the CCl$_{18}$Rb$_{4}$Zr$_{6}$ (010) surface in C2/m (top layer Cl, then 2 Cl) was studied in r²SCAN+rVV10, where its outward displacement of the outermost Cl atoms relative to the slab centre equals -0.02 Å.